Computed values

Au5Cu7 in C2/m was studied in r²SCAN, where its lattice constant a equals 11.57 Å, its lattice constant b equals 3.779 Å and its lattice constant c equals 8.625 Å.
Within HSE, Ga incorporated on the Zn sublattice (site 3 of 5) in MgZn5S5Se in Pm (1/20 substitution) (remark: doubtful: a missing or small moment may come from starting with too little spin, or none) is found to have a calculated widest gap near the Fermi level of 2.698 eV and a calculated gap between filled and empty levels of 0.000 eV.
Within GGA-PBEsol, Ba2ZnAl7 in P-4m2 is found to have a density of states within about 0.4 eV of the Fermi level of 0.301 states/eV per atom.
The (001) facet of Cr3C in Pnma (11.2 Å thick layer) was studied in GGA-PBEsol, where its density of states within about 0.2 eV of the Fermi level equals 0.847 states/eV per atom.
NaIn2I3 in Immm was studied in DFT-LDA, where its hole mass (harmonic mean over directions) equals 0.382 m_e.
Within GGA-PBEsol, the (11-20) facet of Hf2GaN in R3m (6.3 Å thick layer) is found to have a surface energy of 2.1 J/m2.
Within PET-OMat-S+D3(BJ) (machine-learned potential), InSbTe2S in Cm is found to have a bulk modulus of 34 GPa.
Ta incorporated on the Co sublattice in CoSn2 in I4/mcm (1/8 substitution) was studied in TASK, where its density of states within about 0.4 eV of the Fermi level equals 0.500 states/eV per atom.
Within r²SCAN+rVV10, the (010) facet of Fe2P2O7 in P21/c (9.8 Å thick layer) is found to have a largest spin moment on one atom of 3.534 μB.
Hf3ZrSe4H8 in R3m was studied in AM05 (remark: doubtful: the gap is so narrow that the bands may be inverted), where its mean electron mass equals 0.29 m_e.
Within r²SCAN, the (100) surface of V2O3 in C2/m (5.0 Å film) is found to have a density of states within about 0.2 eV of the Fermi level of 0.665 states/eV per atom.
Within DFT-LDA, the (100) facet of SrBe2P2 in I4/mmm (9.1 Å thick layer) is found to have an ionization energy of 4.2 eV.
The (11-20) facet of BaCaZn2Sn2 in P-3m1 (7.0 Å thick layer) was studied in optPBE-vdW (remark: doubtful: it includes the strain energy of another functional's geometry), where its surface energy equals 0.7 J/m2.
The (101) facet of MgIn2Po4 in I-42m (17.1 Å thick layer) was studied in HSE, where its electron affinity equals 4.4 eV.
Hf4TeS3H4Br4 in R3m was studied in rev-vdW-DF2, where its calculated band gap equals 1.8 eV.
Within r²SCAN+D3(BJ), In5Ga3Te3Se5 in P1 is found to have a lattice constant a of 4.035 Å, a lattice constant b of 7.017 Å and a lattice constant c of 17.40 Å.